DFT results

compound; space group; case; theory; remark; result
H2(ads) + I(ads) → HI(ads) + H(ads) on Al-terminated Al3Ta(110); -; -; harmonic transition-state theory on optB88-vdW//rev-vdW-DF2; the same calculation in rev-vdW-DF2 missed its lab check on barriers; "log10(kf/s⁻¹) at 200 °C, per site at unit coverages -6.3; log10(kf/s⁻¹) at 300 °C, per site at unit coverages -3.4; log10(kf/s⁻¹) at 400 °C, per site at unit coverages -1.4; log10 of the site-normalized backward rate constant in s⁻¹ at unit coverages, 300 °C 12.6"
amorphous In-Ga-Zn oxide (In:Ga:Zn = 4:2:3); -; "O atom (bonded to 1 In, 1 Ga and 1 Zn; 3.04 Å from the defect) at an O vacancy (charge +2; the missing O was bonded to 3 In and 1 Ga; nearest metals In at 2.0 Å, In at 2.4 Å, In at 2.7 Å, Ga at 2.9 Å and In at 3.2 Å)"; r2SCAN meta-GGA; "not checked against measurements; a learned potential made the glass; without the cell's charged background, about 0.2 eV higher per unit of positive charge; with the core hole its sign may differ"; "initial-state O 1s core-level shift (CLS) from the mean O binding energy in the defect-free film -0.02 eV; initial-state O 1s core-level binding energy shift relative to the same atom in the defect-free structure 0.21 eV"
reaction Mo((CH3)3CN)2(N(CH3)2)2* → Mo((CH3)3CN)(N(CH3)2)2* + (CH3)3CN* on Si-terminated Mo3Si(110); -; -; harmonic transition-state theory on optB88-vdW//rev-vdW-DF2; "the same calculation in rev-vdW-DF2 missed its lab check on barriers; the barrier may be far too high, as the path may not begin at the reactant's lowest pose"; "log₁₀ of the forward rate constant kf (s⁻¹) at 200 °C -0.6; log₁₀ of the forward rate constant kf (s⁻¹) at 300 °C 1.7; log₁₀ of the forward rate constant kf (s⁻¹) at 400 °C 3.3; log10 of the site-normalized backward rate constant in s⁻¹ at unit coverages, 300 °C -5.6; log10 of the reactive sticking coefficient at 300 °C 0.0"
gallium-doped tetragonal Hf0.5Zr0.5O2 (space group P42/nmc) with Ga on 12.5% of its cation sites and compensating vacancies on 3.12% of its O sites; -; in-plane lattice fixed to the polar phase's (001) plane at 0% biaxial strain, most stable orientation of this phase, one Hf14Zr14Ga4O62 special quasirandom structure; r2SCAN+rVV10; "not checked against measurements; the tetragonal cell is distorted, and is tetragonal only on average"; "shortest lattice parameter of the pseudocubic cell 5.015 Å; intermediate pseudocubic lattice parameter 5.052 Å; longest pseudocubic lattice constant 5.251 Å"
a-InGaZnO (In:Ga:Zn = 1:3:2); -; "O atom (bonded to 3 Ga; 3.23 Å from the defect) at interstitial H (charge -1; as a hydroxyl; nearest metals Zn at 2.4 Å, Zn at 2.5 Å, Zn at 2.8 Å, In at 2.9 Å and Ga at 2.9 Å)"; r2SCAN meta-GGA; "not checked against measurements; a learned potential made the glass; metals trap two of the electrons, and in HSE06 such forms are almost never as stable as charge +1; without the cell's charged background, about 0.2 eV higher per unit of positive charge; with the core hole its sign may differ"; "initial-state O 1s core-level shift (CLS) from the mean O binding energy in the defect-free film 0.34 eV; initial-state O 1s core-level binding energy shift relative to the same atom in the defect-free structure 0.01 eV"
o-HfO2; Pca21, orthorhombic; niobium substitutional on hafnium (Nb_{Hf}); HSE06 hybrid DFT; this method missed its lab check on levels; "ZPL for capture of a valence-band hole (initial charge state 0) 3.85 eV; structural relaxation energy after a defect of charge 0 captures a hole 0.97 eV; ⟨ħω⟩ (h⁺ capture, initial q = 0) 75 meV; lower bound on the Huang–Rhys factor S for hole capture in charge state 0 12.9; classical barrier height Eb for nonradiative h⁺ capture at q = 0 2.14 eV; peak emission energy Eem for hole capture at charge 0 (if radiative) 2.88 eV"
gas-phase DI channel e⁻ + RuOCl2 → 2e⁻ + RuOCl⁺ + Cl; -; -; ωB97M-V//ωB97X-D3(BJ); "not checked against measurements; a ground state's spin is unsure"; minimum energy thermochemically required for the reaction at 0 K 12.51 eV
Pt; Fm-3m; free-standing 0.68 nm thick (111) film, 3 atomic layers, 300 K, current along [10-1]; RPBE on rescaled PBEsol geometries; not checked against measurements; "ballistic conductance per unit width 16.0 G₀/nm; ballistic conductance per unit cross-sectional area 1.80 ×10¹⁵ S/m²; ballistic conductance per unit area relative to bulk 0.893; conductivity normalised by its bulk value at the same constant τ 0.701"